DFT (r2SCAN) run on Si(001)/IrSi interface, with interfacial Se finished: interfacial energy γ = 1.15 J/m²
DFT (r2SCAN) run on 6H-SiC(0001̄)/TaRh₃ interface finished: interfacial energy γ = 0.88 J/m²
DFT (r2SCAN) run on Ti5Ge3 on H-terminated diamond(001) finished: interfacial energy γ = 2.03 J/m²
DFT (r2SCAN) run on InP(001)/In interface finished: interfacial energy γ = 0.39 J/m²
DFT (r2SCAN) run on ScB12 on AlGaN2(000-1) finished: interfacial energy γ = 0.47 J/m²
DFT (r2SCAN) run on AlN(0001)/V₂Ga₅ interface finished: interfacial energy γ = 1.95 J/m²
DFT (r2SCAN) run on ErZn12 on CdZnTe2(001) finished: interfacial energy γ = 0.69 J/m²
DFT (r2SCAN) run on AlN(101̄0)/Ni₄B₃ interface finished: interfacial energy γ = 2.13 J/m²
DFT (r2SCAN) run on 4H-SiC(0001̄)/Ni₂B interface finished: interfacial energy γ = 1.58 J/m²
DFT (r2SCAN) run on ZnO(0001)/YPb₃ interface finished: interfacial energy γ = -2.14 J/m²
DFT (r2SCAN) run on ZnO(0001̄)/MoIr interface finished: interfacial energy γ = 1.81 J/m²
DFT (r2SCAN) run on ZnS(001)/TiAl interface finished: interfacial energy γ = -0.05 J/m²
DFT (r2SCAN) run on AlN(0001̄)/LaGa₂ interface finished: interfacial energy γ = 1.34 J/m²
DFT (r2SCAN) run on AlGaN₂(101̄0)/IrO₂ interface finished: interfacial energy γ = 0.01 J/m²
DFT (r2SCAN) run on AlGaN₂(0001)/Pt interface finished: interfacial energy γ = 0.25 J/m²
DFT (r2SCAN) run on F-terminated diamond(110)/LaPd₅ interface finished: interfacial energy γ = -3.70 J/m²